Within r2SCAN+rVV10, a free-standing (110) slab of monoclinic (P21/c) Hf0.5Zr0.5O2 with 8 cation layers (Hf planes alternating with Zr planes, H2O coverage: 1 per 38 Å² cell on each face) (remark: not checked against measurements; sensitive to the arrangement of H) is found to have a ⟨d_bond⟩ in cation layer 1 from the higher-E_vac face of 2.090 Å, a ⟨d_bond⟩ in cation layer 2 from the higher-E_vac face of 2.134 Å, a ⟨d_bond⟩ in cation layer 3 from the higher-E_vac face of 2.128 Å, a ⟨d_bond⟩ in cation layer 4 from the higher-E_vac face of 2.132 Å, a ⟨d_bond⟩ in cation layer 5 from the higher-E_vac face of 2.132 Å and a ⟨d_bond⟩ in cation layer 6 from the higher-E_vac face of 2.128 Å.

Within r²SCAN, an In atom (with a share of the trapped electrons; neighbours O at 2.05, 2.12, 2.17 and 2.18 Å; nearest metal In at 3.05 Å; 4.28 Å from the defect) at interstitial H (charge -1; as a hydroxyl; nearest metals Zn at 2.3 Å, In at 2.5 Å, In at 2.6 Å, In at 2.7 Å and In at 2.9 Å) in a-InGaZnO4 (cooling rate 270 K/ps) (remark: not checked against measurements; a learned potential made the glass; metals trap two of the electrons, and in HSE06 such forms are almost never as stable as charge +1; without the cell's charged background, about 0.2 eV higher per unit of positive charge; with the core hole its sign may differ) is found to have an initial-state indium 1s core-electron binding energy minus its mean value in the film without defects of 0.11 eV and a defect-induced initial-state shift in the In 1s binding energy of the same atom of 0.31 eV.

NHN(ads) → N2(ads) + H(ads) on the Mo(321) surface was studied in rev-vdW-DF2 (remark: not checked against measurements), where its energy change of the surface reaction, each species adsorbed on its own equals -0.95 eV.

Within r2SCAN+rVV10, MoO2Cl2 adsorbed on a full inhibitor layer of hexanethiol (bound by HexSH → C6H13S* + ½ H2; 5.6 per nm²) on TiN (100), bare (cell footprint 1.78 nm²) (remark: its electronic state is in doubt) is found to have a smallest separation between an Mo atom of the molecule and an H atom of an inhibitor of 2.96 Å, a z-position of the precursor Mo relative to the top heavy atom of the undisturbed layer of 3.1 Å and a total Bader charge of the adsorbed molecule of -0.19 e.